Computed values

[r2SCAN] Ba₃SrHf₄O₁₂ (Amm2): calculated E_g^dir = 4.320 eV
[MACE-MPA-0 (machine-learned potential)] Nb3Ga2 (P4/mbm): formation energy per atom = -0.34 eV/atom